Computed values

Formula, Space group, Method, Formation energy [eV/atom]
MoNbS₄, Cmmm, DFT-r2SCAN, -0.81